DFT results

Within r2SCAN+rVV10, In8AlGaP6Sb4 (space group C2) (remark: doubtful: it includes the strain energy of another functional's geometry) is found to have an E_f of -0.27 eV per atom.